First-principles data

HSE06 on r2SCAN geometries run on amorphous Ga-Zn-O with Ga:Zn = 1:5, O atom (bonded to 1 Ga and 3 Zn; 2.74 Å from the defect) at an O vacancy holding one H (charge +1; as H on metal; the missing O was bonded to 2 Ga and 1 Zn; nearest metals Ga at 1.7 Å, Zn at 2.0 Å, Ga at 2.9 Å, Zn at 3.1 Å and Ga at 3.4 Å) (remark: such values missed their lab check; a learned potential made the glass) finished: ¹⁷O NMR quadrupolar coupling parameter C_Q = 2.66 MHz
r2SCAN+rVV10 run on a-GeS2, reaction S-S + H2 → S-H + H-S of one molecule with one S-S bond, at one 2.05 Å bond picked for a low transition state and as typical, with the attacked S bonded to 1 S and 1 Ge, and the leaving S to 1 S and 1 Ge at an angle of 100° to the bond, with the molecule beside it, before it reacts (remark: a learned potential made the glass) finished: net atomic charge on the attacked S (Bader) = -0.29 e, Bader charge on the leaving S atom = -0.35 e, Bader effective charge of the attacking H atom from the molecule = 0.00 e, partial charge (Bader) on the transferred H = -0.02 e
r2SCAN-D4/SMD//B3LYP-D4 run on Ge–N bond breaking by OH⁻(aq) in the GeF3-NHGe(OH)3 cluster model of an oxidized Ge nitride surface, 3 additional explicit H₂O, etchant at 1 mol L⁻¹, associative reaction path (remark: this method missed its lab check) finished: free energy of activation ΔG_act (25 °C, max. rise from reactants or any prior minimum) = 28.0 kJ mol⁻¹, log₁₀(k_TST/s⁻¹) per bond (25 °C, [etchant] = 1 M) = 7.9
r2SCAN run on amorphous In-Ga-Zn oxide (In:Ga:Zn = 1:1:2), Zn atom (neighbours O at 1.85, 1.97 and 2.10 Å; H at 1.67 Å; nearest metal In at 3.03 Å; 1.67 Å from the defect) at an O vacancy holding one H (charge +1; as H on metal; the missing O was bonded to 2 In and 2 Zn; nearest metals Zn at 1.7 Å, In at 2.2 Å, In at 2.5 Å, Zn at 2.7 Å and Ga at 3.2 Å) (remark: such values missed their lab check; a learned potential made the glass) finished: ⁶⁷Zn quadrupolar coupling constant C_Q = -24.9 MHz, EFG asymmetry parameter η = 0.87